Computed values

Mn2 O6 Ti1 (P-31m), neutral O_{i} center, supercell of 27 atoms
functional: HSEsol
remark: not the ground state
computed widest gap near the Fermi level: 2.126 eV
computed gap between filled and empty levels: 2.126 eV
net spin moment of the cell: 18 μB
largest spin moment on one atom: 2.690 μB

Au1 Nb5 Pd4 (P4/mmm), (110) surface, 3.9 Å thick
functional: HISS
remark: doubtful: it includes the strain energy of another functional's geometry
surface energy: 2.2 J/m2